Task: estimate the r2SCAN+U result for CaCrF$_{5}$ in P2$_{1}$2$_{1}$2$_{1}$, orthorhombic.
Answer: net magnetic moment 0.43 μB per atom

Task: estimate the r²SCAN result for Ca$_{2}$RhAg in Fm$\bar{3}$m, cubic.
Answer: states at the Fermi level per eV per atom of its element (Ca 3d) 0.21, states at the Fermi level per eV per atom of its element (Rh 4d) 0.34 and states at the Fermi level per eV per atom of its element (Ag 4d) 0.025

Task: estimate the r2SCAN+rVV10 result for C12H14O2 in P-1.
Answer: electron mass (at 7° from the normal to the ac plane) 2.8 m_e, electron mass (at 4° from a) 8.1 m_e and electron mass (at 5° from the normal to the ab plane) 14 m_e

Task: estimate the r²SCAN result for Rb5Rh2O6 in C2/c.
Answer: mean Bader basin volume (Rb) 26.7 Å³, mean Bader basin volume (Rh) 18.5 Å³ and mean Bader basin volume (O) 16.7 Å³

Q: What does r²SCAN give for TaVAl$_{2}$ in P4/mmm, tetragonal?
A: The reflectance (450 nm) is 49 %, the reflectance (550 nm) is 54 %, the reflectance (633 nm) is 60 % and the reflectance (650 nm) is 62 %.

Q: What does r2SCAN+rVV10 give for Y$_{8}$CuTe$_{4}$Se$_{3}$ in R$\bar{3}$m, rhombohedral?
A: The shear modulus is 37.5 GPa, the Young's modulus is 94.9 GPa, the Poisson ratio is 0.27, the density is 5.98 g/cm³, the hydrostatic bulk modulus is 67.6 GPa and the universal anisotropy index is 1.4.

Q: What does r²SCAN give for silver copper sulfide in Pnma, orthorhombic?
A: The mean electron effective mass is 1.10 electron masses.

Q: What does r²SCAN give for Ba$_{2}$MgAg$_{6}$Ga in R$\bar{3}$m, rhombohedral?
A: The electrons per atom (filled shells, Ga 4p) is 3.0 and the band centre from the Fermi level (filled shells, Ga 4p) is -2.48 eV.